Calculated properties

N-substituted Si (Fd-3m, dopant site fraction 3.12%, dopant density 1.5×10²¹ cm⁻³), periodic array of neutral dopants, at the undoped r2SCAN lattice, site symmetry 3m, no spin-orbit coupling by HSE06 on r²SCAN geometries (remark: not checked against measurements; another form is close in energy, and other methods may prefer it) => computed center of gravity of the majority-spin in-gap impurity band relative to the valence-band maximum 0.12 eV, computed lowest energy of the dopant-induced majority-spin band in the gap, referenced to the top of the valence band 0.00 eV, computed in-gap IB maximum, E_max − E_v (majority spin) 0.24 eV, filling fraction of the dopant-induced majority-spin band in the gap 100 %, N contribution to the majority-spin impurity band in the band gap 12 %, fraction of the majority-spin in-gap impurity band localized on the nearest neighbors of N 40 %
In-doped 3C-SiC (F-43m, 7.6×10²⁰ cm⁻³, 1.56% of Si sites substituted), periodic array of neutral dopants, at the undoped r2SCAN lattice, no spin-orbit coupling by DFT (r2SCAN) (remark: not checked against measurements; its carriers are neither clearly free nor bound; the valence band edge is ill-defined) => computed center of gravity of the majority-spin in-gap impurity band relative to the valence-band maximum 0.05 eV, computed lowest energy of the dopant-induced majority-spin band in the gap, referenced to the top of the valence band -0.02 eV, computed in-gap IB maximum, E_max − E_v (majority spin) 0.13 eV, filling fraction of the dopant-induced majority-spin band in the gap 95 %, In contribution to the majority-spin impurity band in the band gap 9 %, fraction of the majority-spin in-gap impurity band localized on the nearest neighbors of In 23 %
4H-SiC:Ga (P63mc, 1.56% of C sites, [Ga] = 7.6×10²⁰ cm⁻³), periodic array of neutral dopants, site beside 4 Si (hexagonal), at the undoped r2SCAN lattice, site symmetry 3m, no spin-orbit coupling by LAK on r²SCAN geometries (remark: not checked against measurements; another form is close in energy, and other methods may prefer it) => computed center of gravity of the majority-spin in-gap impurity band relative to the valence-band maximum 0.85 eV, computed lowest energy of the dopant-induced majority-spin band in the gap, referenced to the top of the valence band 0.60 eV, computed in-gap IB maximum, E_max − E_v (majority spin) 1.09 eV, filling fraction of the dopant-induced majority-spin band in the gap 100 %, Ga contribution to the majority-spin impurity band in the band gap 30 %, fraction of the majority-spin in-gap impurity band localized on the nearest neighbors of Ga 24 %
monoclinic Ga2O3 (β phase, C2/m) with a substitutional Ta density of 9.5×10²⁰/cm³ (2.5% of the Ga lattice sites), periodic array of neutral dopants, site beside 6 O, at the undoped r2SCAN lattice, no spin-orbit coupling by TASK on r²SCAN geometries (remark: not checked against measurements) => computed center of gravity of the majority-spin in-gap impurity band relative to the valence-band maximum 3.65 eV, computed lowest energy of the dopant-induced majority-spin band in the gap, referenced to the top of the valence band 3.64 eV, computed in-gap IB maximum, E_max − E_v (majority spin) 3.66 eV, filling fraction of the dopant-induced majority-spin band in the gap 100 %, Ta contribution to the majority-spin impurity band in the band gap 78 %, fraction of the majority-spin in-gap impurity band localized on the nearest neighbors of Ta 10 %
SnO2 (P42/mnm) with a substitutional bismuth concentration of 1.1×10²¹ cm⁻³ (4.17% of the tin positions), periodic array of neutral dopants, at the undoped r2SCAN lattice, no spin-orbit coupling by LAK on r²SCAN geometries (remark: not checked against measurements; its carriers are neither clearly free nor bound) => computed center of gravity of the majority-spin in-gap impurity band relative to the valence-band maximum 1.43 eV, computed lowest energy of the dopant-induced majority-spin band in the gap, referenced to the top of the valence band 1.12 eV, computed in-gap IB maximum, E_max − E_v (majority spin) 1.51 eV, filling fraction of the dopant-induced majority-spin band in the gap 100 %, Bi contribution to the majority-spin impurity band in the band gap 31 %, fraction of the majority-spin in-gap impurity band localized on the nearest neighbors of Bi 49 %
β-Ga2O3 (C2/m) with Ti on 8.33% of the Ga sites (3.2×10²¹ cm⁻³), periodic array of neutral dopants, site beside 6 O, at the undoped r2SCAN lattice, no spin-orbit coupling by HSE06 on r²SCAN geometries (remark: not checked against measurements) => computed center of gravity of the majority-spin in-gap impurity band relative to the valence-band maximum 2.99 eV, computed lowest energy of the dopant-induced majority-spin band in the gap, referenced to the top of the valence band 2.89 eV, computed in-gap IB maximum, E_max − E_v (majority spin) 3.05 eV, filling fraction of the dopant-induced majority-spin band in the gap 100 %, Ti contribution to the majority-spin impurity band in the band gap 88 %, fraction of the majority-spin in-gap impurity band localized on the nearest neighbors of Ti 6 %
2H polytype of MoS2 (P63/mmc) with bromine replacing 6.25% of the sulfur (2.3×10²¹ dopant atoms per cm³), bulk layered crystal, periodic array of neutral dopants, at the undoped r2SCAN+rVV10 lattice, no spin-orbit coupling by HSE06 on r²SCAN+rVV10 geometries (remark: not checked against measurements) => computed center of gravity of the majority-spin in-gap impurity band relative to the valence-band maximum 1.08 eV, computed lowest energy of the dopant-induced majority-spin band in the gap, referenced to the top of the valence band 0.57 eV, computed in-gap IB maximum, E_max − E_v (majority spin) 1.76 eV, filling fraction of the dopant-induced majority-spin band in the gap 89 %, Br contribution to the majority-spin impurity band in the band gap 10 %, fraction of the majority-spin in-gap impurity band localized on the nearest neighbors of Br 73 %
monoclinic β-Ga2O3 (C2/m) with 4.17% of the Ga atoms replaced by Nb (1.6×10²¹ cm⁻³), periodic array of neutral dopants, site beside 6 O, at the undoped r2SCAN lattice, site symmetry m, no spin-orbit coupling by LAK on r²SCAN geometries (remark: not checked against measurements; dopant states pin the Fermi level, so the carrier count is an estimate) => computed center of gravity of the majority-spin in-gap impurity band relative to the valence-band maximum 3.37 eV, computed lowest energy of the dopant-induced majority-spin band in the gap, referenced to the top of the valence band 3.29 eV, computed in-gap IB maximum, E_max − E_v (majority spin) 3.41 eV, filling fraction of the dopant-induced majority-spin band in the gap 100 %, Nb contribution to the majority-spin impurity band in the band gap 82 %, fraction of the majority-spin in-gap impurity band localized on the nearest neighbors of Nb 9 %
InGaZnO4 in the R3m structure with 11.1% Ce occupancy of the Ga positions (dopant density 1.4×10²¹ cm⁻³), crystal with Ga and Zn in separate layers, periodic array of neutral dopants, at the undoped r2SCAN lattice, no spin-orbit coupling by HSE06 on r²SCAN geometries (remark: not checked against measurements) => computed center of gravity of the majority-spin in-gap impurity band relative to the valence-band maximum 2.89 eV, computed lowest energy of the dopant-induced majority-spin band in the gap, referenced to the top of the valence band 2.69 eV, computed in-gap IB maximum, E_max − E_v (majority spin) 2.92 eV, filling fraction of the dopant-induced majority-spin band in the gap 100 %, Ce contribution to the majority-spin impurity band in the band gap 91 %, fraction of the majority-spin in-gap impurity band localized on the nearest neighbors of Ce 1 %
GaN:Ge (P6₃mc) with [Ge] = 9.2×10²⁰ cm⁻³ (2.08% of N sites), periodic array of neutral dopants, at the undoped r2SCAN lattice, no spin-orbit coupling by TASK on r²SCAN geometries (remark: not checked against measurements; the valence band edge is ill-defined) => computed center of gravity of the majority-spin in-gap impurity band relative to the valence-band maximum 0.72 eV, computed lowest energy of the dopant-induced majority-spin band in the gap, referenced to the top of the valence band 0.62 eV, computed in-gap IB maximum, E_max − E_v (majority spin) 0.79 eV, filling fraction of the dopant-induced majority-spin band in the gap 100 %, Ge contribution to the majority-spin impurity band in the band gap 29 %, fraction of the majority-spin in-gap impurity band localized on the nearest neighbors of Ge 22 %
4H-SiC (P63mc) with a substitutional In concentration of 1.0×10²¹/cm³ (2.08% of C lattice sites), periodic array of neutral dopants, site beside 4 Si (hexagonal), at the undoped r2SCAN lattice, site symmetry 3m, no spin-orbit coupling by TASK on r²SCAN geometries (remark: not checked against measurements; another form is close in energy, and other methods may prefer it) => computed center of gravity of the majority-spin in-gap impurity band relative to the valence-band maximum 1.41 eV, computed lowest energy of the dopant-induced majority-spin band in the gap, referenced to the top of the valence band 1.25 eV, computed in-gap IB maximum, E_max − E_v (majority spin) 1.54 eV, filling fraction of the dopant-induced majority-spin band in the gap 100 %, In contribution to the majority-spin impurity band in the band gap 32 %, fraction of the majority-spin in-gap impurity band localized on the nearest neighbors of In 24 %
β-Ga2O3 (C2/m) with W on 2.5% of the Ga sites (9.5×10²⁰ cm⁻³), periodic array of neutral dopants, site beside 6 O, at the undoped r2SCAN lattice, no spin-orbit coupling by DFT (r2SCAN) (remark: not checked against measurements; dopant states pin the Fermi level, so the carrier count is an estimate) => computed center of gravity of the majority-spin in-gap impurity band relative to the valence-band maximum 2.94 eV, computed lowest energy of the dopant-induced majority-spin band in the gap, referenced to the top of the valence band 2.90 eV, computed in-gap IB maximum, E_max − E_v (majority spin) 2.95 eV, filling fraction of the dopant-induced majority-spin band in the gap 100 %, W contribution to the majority-spin impurity band in the band gap 79 %, fraction of the majority-spin in-gap impurity band localized on the nearest neighbors of W 9 %